We ran DFT-PBEsol on the band of the C-C stretch of CH2 bonded to C and Si (mixed with the C-C stretch of CH3 bonded to C; skeletal bend at Si bonded to C and three O; the higher in wavenumber of 2 such; one mode per cell) at the reacting site after the step O-H* + Si(nPr)(OMe)3 → O-Si(nPr)(OMe)2* + MeOH on OH-terminated α-cristobalite SiO2(101) with 4.9 single Si-OH groups per nm² (simulation cell of 1.6 nm²) (remark: the product may have lower forms) and found that its d_avg of the bonds involved in the stretching mode is 1.533 angstrom.

We ran DFT-PBEsol on the band of the antisymmetric Si-Cl stretch of Cl bonded to Si (2 modes per cell) at the reacting site after the step SiHCl3(g) → SiCl3* + H* (at the two atoms of one dimer (bare Si and bare Si)) on pristine Si(001)(2×1) (simulation cell of 2.4 nm²) (remark: the product may have lower forms) and found that its d_avg of the bonds involved in the stretching mode is 2.055 angstrom.

When the band of the symmetric C-H stretch of CH3 bonded to Si (3 modes per cell) at the reacting site after the step O-H* + SiMe3Cl → O-SiMe3* + HCl on hydroxylated m-HfO2(-111) with 2.3 terminal and 2.3 bridging OH groups per nm² (simulation cell of 1.3 nm²) is calculated with rev-vdW-DF2 (remark: the product may have lower forms), the d_avg of the bonds involved in the stretching mode is 1.104 angstrom.

We ran r2SCAN+rVV10 on the band of the C-H stretch of CH2 bonded to C and N (the lower in wavenumber of 2 such; 4 modes per cell) at the reacting site after the step N-H* + Hf(NEtMe)4 → N-Hf(NEtMe)3* + HNEtMe on β-Si3N4(0001) surface terminated with 6.0 NH2 and 6.0 NH per nm² (simulation cell of 1.5 nm²) (remark: the product may have lower forms) and found that its d_avg of the bonds involved in the stretching mode is 1.108 angstrom, its Cartesian IFC between the bonded atoms in the bond direction is 25.5 eV/Å² and its relative contribution of the named vibration to the band is 79 %.

We ran DFT-PBEsol on the band of the symmetric Si-C stretch of CH3 bonded to Si (mixed with the motion of the slab's own bonds; one mode per cell) at the reacting site after the step SiMe3(NMe2) → SiMe3* + NMe2* on (0001)-oriented α-Al2O3 with a bare surface (simulation cell of 1.4 nm²) (remark: the product may have lower forms) and found that its d_avg of the bonds involved in the stretching mode is 1.865 angstrom.

We ran r2SCAN+rVV10 on the band of the Si-N stretch of N bonded to three Al and Si (mixed with the skeletal bend at Al bonded to four N; one mode per cell) at the reacting site after the step SiMe3(NMe2) → SiMe3* + NMe2* on bare AlN(10-10) (simulation cell of 0.9 nm²) (remark: the product may have lower forms) and found that its d_avg of the bonds involved in the stretching mode is 1.774 angstrom, its Cartesian IFC between the bonded atoms in the bond direction is 13.9 eV/Å² and its relative contribution of the named vibration to the band is 39 %.